- gaseous Ru(C2H4), name: (ethylene)ruthenium: binary-encounter-Bethe (BEB) theory on Hartree-Fock orbitals with an ωB97M-V threshold (remark: not checked against measurements; Hartree-Fock's electronic state may differ from DFT's) total electron-impact ionization cross section at 8 eV 0.306 Å², total electron-impact ionization cross section at 10 eV 1.11 Å², total electron-impact ionization cross section at 12 eV 2.23 Å², total electron-impact ionization cross section at 15 eV 4.02 Å², total electron-impact ionization cross section at 20 eV 6.72 Å², total electron-impact ionization cross section at 30 eV 10.1 Å²
- gaseous BH(NH3), name: amminehydridoboron: binary-encounter-Bethe (BEB) theory on Hartree-Fock orbitals with an ωB97M-V threshold (remark: not checked against measurements; a ground state's spin is unsure) total electron-impact ionization cross section at 8 eV 0.645 Å², total electron-impact ionization cross section at 10 eV 1.51 Å², total electron-impact ionization cross section at 12 eV 2.20 Å², total electron-impact ionization cross section at 15 eV 3.05 Å², total electron-impact ionization cross section at 20 eV 4.13 Å², total electron-impact ionization cross section at 30 eV 5.73 Å²
- gaseous AsS, name: arsenic monosulfide: binary-encounter-Bethe (BEB) theory on Hartree-Fock orbitals with an ωB97M-V threshold (remark: not checked against measurements) total electron-impact ionization cross section at 8 eV 0.00913 Å², total electron-impact ionization cross section at 10 eV 0.339 Å², total electron-impact ionization cross section at 12 eV 0.856 Å², total electron-impact ionization cross section at 15 eV 2.29 Å², total electron-impact ionization cross section at 20 eV 4.19 Å², total electron-impact ionization cross section at 30 eV 6.39 Å²
- gaseous HfCl(NH2), name: amidochlorohafnium: binary-encounter-Bethe (BEB) theory on Hartree-Fock orbitals with an ωB97M-V threshold (remark: not checked against measurements; Hartree-Fock's electronic state may differ from DFT's; the spin-orbit correction may lower a closed shell slightly too much) total electron-impact ionization cross section at 8 eV 0.242 Å², total electron-impact ionization cross section at 10 eV 1.04 Å², total electron-impact ionization cross section at 12 eV 1.76 Å², total electron-impact ionization cross section at 15 eV 3.31 Å², total electron-impact ionization cross section at 20 eV 5.79 Å², total electron-impact ionization cross section at 30 eV 8.67 Å²
- gaseous WO(NH2)2, name: diamidooxotungsten: binary-encounter-Bethe (BEB) theory on Hartree-Fock orbitals with an ωB97M-V threshold (remark: not checked against measurements; Hartree-Fock's electronic state may differ from DFT's) total electron-impact ionization cross section at 8 eV 0.210 Å², total electron-impact ionization cross section at 10 eV 0.766 Å², total electron-impact ionization cross section at 12 eV 1.28 Å², total electron-impact ionization cross section at 15 eV 2.47 Å², total electron-impact ionization cross section at 20 eV 4.71 Å², total electron-impact ionization cross section at 30 eV 8.00 Å²
- gaseous AlMe(SiH3), name: methyl(silyl)aluminium: binary-encounter-Bethe (BEB) theory on Hartree-Fock orbitals with an ωB97M-V threshold (remark: not checked against measurements) total electron-impact ionization cross section at 8 eV 0.314 Å², total electron-impact ionization cross section at 10 eV 0.876 Å², total electron-impact ionization cross section at 12 eV 1.63 Å², total electron-impact ionization cross section at 15 eV 3.17 Å², total electron-impact ionization cross section at 20 eV 6.06 Å², total electron-impact ionization cross section at 30 eV 9.49 Å²
- gaseous Mn(MeCp)(CO)3, name: tricarbonyl(methylcyclopentadienyl)manganese: binary-encounter-Bethe (BEB) theory on Hartree-Fock orbitals with an ωB97M-V threshold (remark: not checked against measurements; its ionization threshold is unsure; Hartree-Fock's electronic state may differ from DFT's) total electron-impact ionization cross section at 8 eV 0.0962 Å², total electron-impact ionization cross section at 10 eV 0.833 Å², total electron-impact ionization cross section at 12 eV 1.67 Å², total electron-impact ionization cross section at 15 eV 3.05 Å², total electron-impact ionization cross section at 20 eV 6.86 Å², total electron-impact ionization cross section at 30 eV 14.2 Å²
- gaseous NbMe, name: methylniobium: binary-encounter-Bethe (BEB) theory on Hartree-Fock orbitals with an ωB97M-V threshold (remark: not checked against measurements; Hartree-Fock's electronic state may differ from DFT's) total electron-impact ionization cross section at 8 eV 0.373 Å², total electron-impact ionization cross section at 10 eV 1.22 Å², total electron-impact ionization cross section at 12 eV 2.34 Å², total electron-impact ionization cross section at 15 eV 3.84 Å², total electron-impact ionization cross section at 20 eV 6.01 Å², total electron-impact ionization cross section at 30 eV 8.34 Å²
- gaseous HfOI, name: iodooxohafnium: binary-encounter-Bethe (BEB) theory on Hartree-Fock orbitals with an ωB97M-V threshold (remark: not checked against measurements; Hartree-Fock's electronic state may differ from DFT's) total electron-impact ionization cross section at 8 eV 0.0929 Å², total electron-impact ionization cross section at 10 eV 0.495 Å², total electron-impact ionization cross section at 12 eV 1.37 Å², total electron-impact ionization cross section at 15 eV 3.40 Å², total electron-impact ionization cross section at 20 eV 6.16 Å², total electron-impact ionization cross section at 30 eV 9.12 Å²
- gaseous Si(nPr), name: propylsilicon: binary-encounter-Bethe (BEB) theory on Hartree-Fock orbitals with an ωB97M-V threshold (remark: not checked against measurements) total electron-impact ionization cross section at 8 eV 0.362 Å², total electron-impact ionization cross section at 10 eV 0.990 Å², total electron-impact ionization cross section at 12 eV 1.79 Å², total electron-impact ionization cross section at 15 eV 3.10 Å², total electron-impact ionization cross section at 20 eV 5.81 Å², total electron-impact ionization cross section at 30 eV 9.45 Å²
- gaseous Al(EtCp), name: (ethylcyclopentadienyl)aluminium: binary-encounter-Bethe (BEB) theory on Hartree-Fock orbitals with an ωB97M-V threshold (remark: not checked against measurements) total electron-impact ionization cross section at 8 eV 0.0688 Å², total electron-impact ionization cross section at 10 eV 1.21 Å², total electron-impact ionization cross section at 12 eV 2.68 Å², total electron-impact ionization cross section at 15 eV 4.70 Å², total electron-impact ionization cross section at 20 eV 8.68 Å², total electron-impact ionization cross section at 30 eV 14.3 Å²
- gaseous Mo(C6H6)(CO)2, name: (benzene)dicarbonylmolybdenum: binary-encounter-Bethe (BEB) theory on Hartree-Fock orbitals with an ωB97M-V threshold (remark: not checked against measurements; Hartree-Fock's electronic state may differ from DFT's) total electron-impact ionization cross section at 8 eV 0.389 Å², total electron-impact ionization cross section at 10 eV 1.72 Å², total electron-impact ionization cross section at 12 eV 3.06 Å², total electron-impact ionization cross section at 15 eV 5.21 Å², total electron-impact ionization cross section at 20 eV 9.45 Å², total electron-impact ionization cross section at 30 eV 16.4 Å²
- gaseous Cr(acac), name: (acetylacetonato)chromium: binary-encounter-Bethe (BEB) theory on Hartree-Fock orbitals with an ωB97M-V threshold (remark: not checked against measurements; Hartree-Fock's electronic state may differ from DFT's) total electron-impact ionization cross section at 8 eV 0.682 Å², total electron-impact ionization cross section at 10 eV 1.35 Å², total electron-impact ionization cross section at 12 eV 2.07 Å², total electron-impact ionization cross section at 15 eV 3.24 Å², total electron-impact ionization cross section at 20 eV 6.19 Å², total electron-impact ionization cross section at 30 eV 11.0 Å²
- gaseous Ir(Me-amd)(cod), name: (1,5-cyclooctadiene)(N,N'-dimethylacetamidinato)iridium: binary-encounter-Bethe (BEB) theory on Hartree-Fock orbitals with an ωB97M-V threshold (remark: not checked against measurements; Hartree-Fock's electronic state may differ from DFT's) total electron-impact ionization cross section at 8 eV 0.360 Å², total electron-impact ionization cross section at 10 eV 1.31 Å², total electron-impact ionization cross section at 12 eV 3.15 Å², total electron-impact ionization cross section at 15 eV 7.06 Å², total electron-impact ionization cross section at 20 eV 15.3 Å², total electron-impact ionization cross section at 30 eV 27.8 Å²
- gaseous MoCp(CO), name: carbonyl(cyclopentadienyl)molybdenum: binary-encounter-Bethe (BEB) theory on Hartree-Fock orbitals with an ωB97M-V threshold (remark: not checked against measurements; Hartree-Fock's electronic state may differ from DFT's; a ground state's spin is unsure) total electron-impact ionization cross section at 8 eV 0.432 Å², total electron-impact ionization cross section at 10 eV 1.29 Å², total electron-impact ionization cross section at 12 eV 2.67 Å², total electron-impact ionization cross section at 15 eV 4.57 Å², total electron-impact ionization cross section at 20 eV 8.31 Å², total electron-impact ionization cross section at 30 eV 13.8 Å²
- gaseous Ir(MeCp)(C2H4)2, name: bis(ethylene)(methylcyclopentadienyl)iridium: binary-encounter-Bethe (BEB) theory on Hartree-Fock orbitals with an ωB97M-V threshold (remark: not checked against measurements; Hartree-Fock's electronic state may differ from DFT's) total electron-impact ionization cross section at 8 eV 0.143 Å², total electron-impact ionization cross section at 10 eV 0.825 Å², total electron-impact ionization cross section at 12 eV 2.36 Å², total electron-impact ionization cross section at 15 eV 5.35 Å², total electron-impact ionization cross section at 20 eV 11.5 Å², total electron-impact ionization cross section at 30 eV 20.8 Å²